First-principles data

When Yb2O2Se (space group P-3m1) is calculated with r2SCAN meta-GGA, the lowest optical phonon frequency at Γ (imaginary shown as negative) is 93.31 cm-1.
We ran GGA-PBEsol on rhombohedral lanthanum ferrite (space group R$\bar{3}$c) ((0001) plane strained biaxially by -1.2%) (remark: doubtful: the run may have ended in a false, metastable or unconverged electronic or spin state) and found that its lowest optical phonon frequency at Γ (imaginary shown as negative) is -1329 cm-1.
When monoclinic GaSn$_2$CuO$_4$ (space group C2/m) (+3% uniaxial deformation along [001], cell otherwise fixed) is calculated with HSE12s, the lowest optical phonon frequency at Γ (imaginary shown as negative) is 70.44 cm-1.
We ran GGA-PBEsol on trigonal Cd$_2$OS (space group P3m1) (under 1 GPa pressure) and found that its lowest optical phonon frequency at Γ (imaginary shown as negative) is 38.07 cm-1.
When anatase titanium dioxide is calculated with r2SCAN+D3(BJ)-ATM (remark: doubtful: the differences between the cells may be largely numerical noise or rounding), the lowest optical phonon frequency at Γ (imaginary shown as negative) is 142.0 cm-1.
When trigonal MoW$_2$TaP$_4$ (space group P3m1) is calculated with PET-OMAD-S (machine-learned potential), the lowest optical phonon frequency at Γ (imaginary shown as negative) is 94.56 cm-1.
We ran r2SCAN meta-GGA on orthorhombic aluminium vanadate (space group Cmcm) (fixed ScVO$_4$ cell) and found that its lowest optical phonon frequency at Γ (imaginary shown as negative) is -174.4 cm-1, its mean electronic dielectric constant ε$_∞$ is 3.681 and its n$_∞$ (orientational average) is 1.919.
When rhombohedral SnCdAsSb (space group R3m) is calculated with PET-OMat-S (machine-learned potential), the lowest optical phonon frequency at Γ (imaginary shown as negative) is 33.70 cm-1.
We ran r2SCAN meta-GGA on VSe (space group P63/mmc) (-1% uniaxial strain along [0001]) (remark: not the ground state) and found that its lowest optical phonon frequency at Γ (imaginary shown as negative) is 150.6 cm-1.
We ran PET-OMAD-S (machine-learned potential) on trigonal In$_4$P$_2$AsSb (space group P3m1) (-3% (0001) biaxial strain, out-of-plane dimension fixed) and found that its lowest optical phonon frequency at Γ (imaginary shown as negative) is 26.05 cm-1.
When orthorhombic ZnRh$_2$Pt (space group Cmmm) is calculated with GGA-PBEsol, the lowest optical phonon frequency at Γ (imaginary shown as negative) is 75.08 cm-1.
When tetragonal YMg$_2$Si$_2$ (space group P4/mmm) (+1.6% (001) biaxial strain, out-of-plane dimension fixed) is calculated with GGA-PBEsol, the lowest optical phonon frequency at Γ (imaginary shown as negative) is 135.8 cm-1.
We ran GGA-PBEsol on orthorhombic Zr$_3$HfCN$_2$ (space group Imm2) and found that its lowest optical phonon frequency at Γ (imaginary shown as negative) is 161.9 cm-1, its dimensionless electron–phonon coupling λ$_{el}$-ph is 0.697 and its average distance an electron travels between collisions at 300 K is 3.125 nm.
We ran HISS on monoclinic MnTa$_2$ (space group P2$_1$/m) and found that its lowest optical phonon frequency at Γ (imaginary shown as negative) is 78.46 cm-1.
We ran r2SCAN meta-GGA on tetragonal Ga$_5$NAs$_4$ (space group I$\bar{4}$) and found that its lowest optical phonon frequency at Γ (imaginary shown as negative) is 97.67 cm-1.
We ran PET-OMat-S (machine-learned potential) on cubic HfSi$_7$ (space group Fm$\bar{3}$m) and found that its lowest optical phonon frequency at Γ (imaginary shown as negative) is -126.4 cm-1.
We ran PET-OMat-S (machine-learned potential) on triclinic AgCs$_3$F$_6$ (space group P$\bar{1}$) (under 4 GPa pressure) and found that its lowest optical phonon frequency at Γ (imaginary shown as negative) is 56.11 cm-1.
We ran PET-OMat-S (machine-learned potential) on tetragonal yttrium platinum borocarbide (space group I4/mmm) and found that its lowest optical phonon frequency at Γ (imaginary shown as negative) is 62.66 cm-1.
We ran MACE-MPA-0 (machine-learned potential) on chalcopyrite silver gallium telluride (-2.25% uniaxial deformation along [110], cell otherwise fixed) and found that its lowest optical phonon frequency at Γ (imaginary shown as negative) is 32.21 cm-1.
When monoclinic Al$_2$ZnCu$_2$Se$_5$ (space group Cm) is calculated with r2SCAN meta-GGA, the lowest optical phonon frequency at Γ (imaginary shown as negative) is 50.48 cm-1.
When cubic Ga$_4$Sb$_3$P (space group P$\bar{4}$3m) is calculated with DFT-LDA, the lowest optical phonon frequency at Γ (imaginary shown as negative) is 58.41 cm-1.
We ran PET-OMAD-S (machine-learned potential) on orthorhombic SnCdCu$_2$Se$_2$Te$_2$ (space group Fmm2) and found that its lowest optical phonon frequency at Γ (imaginary shown as negative) is 43.36 cm-1, its average lattice thermal conductivity at 300 K is 3.913 W m⁻¹ K⁻¹ and its κ$_l$,avg (300 K, no isotope scattering) is 3.959 W m⁻¹ K⁻¹.
We ran HSE06 hybrid DFT on cubic Lu$_3$MgO (space group Pm$\bar{3}$m) ((111) plane strained biaxially by +1%) and found that its lowest optical phonon frequency at Γ (imaginary shown as negative) is 99.98 cm-1.
We ran SevenNet-0 (machine-learned potential) on Co8N (space group Fm-3m) (+3% shear strain between [001] and [110]) and found that its lowest optical phonon frequency at Γ (imaginary shown as negative) is 113.4 cm-1.